Simulation summary

Formula, Symmetry, System, Theory, Remark, me* [mₑ], expt.
MgCu2O4, I41/a, at 6 GPa, WC, -, 1.87, -
HfSi3O8, Fmm2, -, r²SCAN, -, 0.67, -
PbHgS2, R-3m, -, r²SCAN, -, 0.19, -
ZnLa2O4, I4/mmm, +3.38% shear strain between [110] and [001], GGA-PBEsol, -, 0.60, -
YSc2InN4, Pmmm, +2% biaxial strain in the (100) plane, GGA-PBEsol, -, 0.27, -
InAlO3, P63/mmc, "+2% biaxial strain in the (0001) plane, other dimensions held", GGA-PBEsol, -, 0.25, -
Ag4FCl3, P4/mmm, "+1% biaxial strain in the (110) plane, other dimensions held", GFN1-xTB (tight binding), -, 0.94, -
ordered InTe0.5Se0.5, R3m, -, r2SCAN+D3(BJ), -, 0.10, -
TaVO5, P2/m, -, GGA-PBEsol, doubtful, 1.00, -
Al3P2As, I-4m2, -, GGA-PBEsol, doubtful, 0.32, -
ScInN2, R-3m, -, GGA-PBE, doubtful, 0.21, -
LiGaSiO4, C2/m, at 8 GPa, r²SCAN, -, 0.43, -
GaAlO3, R32, -1.2% biaxial strain in the (11-20) plane, GGA-PBEsol, -, 0.33, -
CSi2O6, C222, -, GGA-PBE, -, 0.54, -
ordered InSe0.5S0.5, P-6m2, -, PBE+D3(BJ), -, 0.10, -
TaNbV2O10, Pm, -, r²SCAN, -, 2.48, -
BaPbHf2O6, P4/mmm, -, TPSS, doubtful, 0.81, -
Ga8Se7S, P3m1, "-3.6% biaxial strain in the (0001) plane, other dimensions held", PBE+D3(BJ), -, 0.50, -
Sn3Si3N8, R3, -, GGA-PBEsol, -, 0.23, -
La2YLuO6, P3m1, +1.5% uniaxial strain along [11-20], GGA-PBE, doubtful, 1.62, -
Ga2B2N3As, Pmm2, at 2 GPa, LDA, -, 0.34, -
Cd4AlVO8, P2/m, -, GGA-PBE, -, 0.56, -
InS (indium monosulfide), C2/m, +0.5% biaxial strain in the (001) plane, rev-vdW-DF2, -, 0.26, "unstrained InS (orthorhombic, Pnnm): electron mass = 0.4 m_e"
Ba2HfPbO6, I4/m, -, r²SCAN, -, 0.39, -
Sc2GaAlSe6, Cm, -, mBJ, -, 0.41, -
GeZnSSe, P-6m2, -, LDA, -, 0.16, -
BaCaHf2O6, P4/mmm, on the lattice of BaSrHf2O6, LAK, -, 0.52, -
In4Al2P3Sb3, P3m1, -, LAK, doubtful: the gap is so narrow that the bands may be inverted, 0.09, -
GeSi4C7, P-6, -, PBE+D3(BJ), doubtful: the gap is so narrow that the bands may be inverted, 0.06, -
Rb4ZrPtBr12, P-3m1, -, GGA-PBE, -, 1.05, -
MgZn2O3, Cm, -2% biaxial strain in the (001) plane, GGA-PBE, -, 0.22, -
Ba2ZrTiO6, P4/mmm, -, RPBE, doubtful, 0.72, -